{"compound": "Heusler GaMnCo2", "space_group": "Fm-3m, no. 225", "method": "BLYP", "near-Fermi-level density of states (DOS, window half-width ≈ 0.4 eV) [states/eV per atom]": 0.698, "spin polarisation of the electronic states near the Fermi level [%]": 57.64, "maximum spin magnetic moment on a single atom [μB]": 2.671, "experimental value": "ordered moment = 3 μB (L21, for Mn)"}
{"compound": "CuAl2O4", "space_group": "Fd-3m", "method": "AM05", "near-Fermi-level density of states (DOS, window half-width ≈ 0.4 eV) [states/eV per atom]": 0.488, "spin polarisation of the electronic states near the Fermi level [%]": -68.56, "maximum spin magnetic moment on a single atom [μB]": 0.624}
{"compound": "CaZnSn", "space_group": "F-43m", "system": "Cd substituting for Sn, 1 in 8", "method": "DFT (LDA)", "near-Fermi-level density of states (DOS, window half-width ≈ 0.4 eV) [states/eV per atom]": 0.238}
{"compound": "triclinic Y6Ge2Se3S", "space_group": "P-1, no. 2", "method": "DFT-r2SCAN", "near-Fermi-level density of states (DOS, window half-width ≈ 0.4 eV) [states/eV per atom]": 0.278}
{"compound": "Ag2Cu7", "space_group": "R-3", "system": "Au substituting for Cu (next to 6 Ag and 6 Cu), 1 in 28", "method": "DFT (LDA)", "near-Fermi-level density of states (DOS, window half-width ≈ 0.4 eV) [states/eV per atom]": 0.289}
{"compound": "tetragonal AlCoTi", "space_group": "I4mm, no. 107", "system": "Nb incorporated on the Ti sublattice (Nb_Ti), 1 in every 9 substituted", "method": "DFT-r2SCAN", "near-Fermi-level density of states (DOS, window half-width ≈ 0.4 eV) [states/eV per atom]": 0.875}
{"compound": "trigonal Zn7AuPt2", "space_group": "P3m1, no. 156", "method": "DFT-PBEsol", "near-Fermi-level density of states (DOS, window half-width ≈ 0.4 eV) [states/eV per atom]": 0.300}
{"compound": "tetragonal Ga2CuIr2MnTi2", "space_group": "P-4m2, no. 115", "method": "DFT-PBEsol", "near-Fermi-level density of states (DOS, window half-width ≈ 0.4 eV) [states/eV per atom]": 0.389}
{"compound": "tetragonal InZnAu4Sr", "space_group": "I-4m2, no. 119", "method": "DFT-PBEsol", "near-Fermi-level density of states (DOS, window half-width ≈ 0.4 eV) [states/eV per atom]": 0.329}
{"compound": "SnGe4", "space_group": "I41/a", "system": "In substituting for Sn, 1 in 6", "method": "r2SCAN+SOC", "near-Fermi-level density of states (DOS, window half-width ≈ 0.4 eV) [states/eV per atom]": 0.145}
{"compound": "In3GaP2Sb2", "space_group": "Pm", "system": "neutral Sb vacancy (next to 1 Ga and 3 In), 32-atom cell", "method": "r2SCAN+D3(BJ)+SOC", "near-Fermi-level density of states (DOS, window half-width ≈ 0.4 eV) [states/eV per atom]": 0.130}
{"compound": "hexagonal Nb3Se4", "space_group": "P63/m, no. 176", "method": "r2SCAN+D3(BJ)", "near-Fermi-level density of states (DOS, window half-width ≈ 0.4 eV) [states/eV per atom]": 0.397}
{"compound": "tetragonal AuPt2Mg3", "space_group": "P4/mmm, no. 123", "system": "neutral Pt vacancy (V_Pt), supercell size: 54 atoms", "method": "rev-vdW-DF2", "near-Fermi-level density of states (DOS, window half-width ≈ 0.4 eV) [states/eV per atom]": 0.267}
{"compound": "tetragonal Nb2Ti5HfN8", "space_group": "I4/mmm, no. 139", "system": "Mo incorporated on the Ti sublattice (Mo_Ti) (site 1 of 2), 1 in every 10 substituted", "method": "DFT-PBEsol", "near-Fermi-level density of states (DOS, window half-width ≈ 0.4 eV) [states/eV per atom]": 0.433}
{"compound": "tetragonal Al4Ga3InCa2", "space_group": "P-4m2, no. 115", "system": "neutral Ga vacancy (V_Ga) (4-fold site), supercell size: 40 atoms", "method": "DFT-r2SCAN", "near-Fermi-level density of states (DOS, window half-width ≈ 0.4 eV) [states/eV per atom]": 0.256}
{"compound": "trigonal Al3CuY2", "space_group": "P3m1, no. 156", "system": "Ag incorporated on the Cu sublattice (Ag_Cu), 1 in every 4 substituted", "method": "MS-PBEl", "near-Fermi-level density of states (DOS, window half-width ≈ 0.4 eV) [states/eV per atom]": 0.472}
{"compound": "rhombohedral Nb2WTi2C5", "space_group": "R3m, no. 160", "method": "TM", "near-Fermi-level density of states (DOS, window half-width ≈ 0.4 eV) [states/eV per atom]": 0.323}
{"compound": "orthorhombic CuRh3Ca2Sb4", "space_group": "C222, no. 21", "method": "DFT-HSE06", "near-Fermi-level density of states (DOS, window half-width ≈ 0.4 eV) [states/eV per atom]": 0.393}
{"compound": "tetragonal V3Se2", "space_group": "I4/mmm, no. 139", "method": "vdW-DF3-opt2", "near-Fermi-level density of states (DOS, window half-width ≈ 0.4 eV) [states/eV per atom]": 0.763}
{"compound": "trigonal Zn6Pt3Ba2", "space_group": "P31m, no. 157", "system": "neutral H in an interstitial position (H_i), supercell size: 33 atoms", "method": "DFT-r2SCAN", "near-Fermi-level density of states (DOS, window half-width ≈ 0.4 eV) [states/eV per atom]": 0.352}
{"compound": "orthorhombic Co5Fe2Si", "space_group": "Pbam, no. 55", "system": "neutral Fe vacancy (V_Fe), supercell size: 32 atoms", "method": "HISS", "near-Fermi-level density of states (DOS, window half-width ≈ 0.4 eV) [states/eV per atom]": 0.229, "spin polarisation of the electronic states near the Fermi level [%]": -0.64, "net μ_spin per cell [μB]": 56.19, "maximum spin magnetic moment on a single atom [μB]": 3.372}
{"compound": "cubic PbPd2Sc", "space_group": "Fm-3m, no. 225", "method": "HSE12", "near-Fermi-level density of states (DOS, window half-width ≈ 0.4 eV) [states/eV per atom]": 0.336}
{"compound": "ScCu2O4", "space_group": "C2/c", "system": "Lu substituting for Sc, 1 in 4", "method": "DFT-PBEsol", "remark": "doubtful: it relaxed to a cell whose proportions differ from the given one's by over 8%", "near-Fermi-level density of states (DOS, window half-width ≈ 0.4 eV) [states/eV per atom]": 0.408, "spin polarisation of the electronic states near the Fermi level [%]": 27.84, "net μ_spin per cell [μB]": 3.299, "maximum spin magnetic moment on a single atom [μB]": 0.246}
{"compound": "L12 InPt3", "space_group": "Pm-3m, no. 221", "system": "As incorporated on the In sublattice (As_In), 1 in every 8 substituted", "method": "SOGGA11", "near-Fermi-level density of states (DOS, window half-width ≈ 0.4 eV) [states/eV per atom]": 0.640}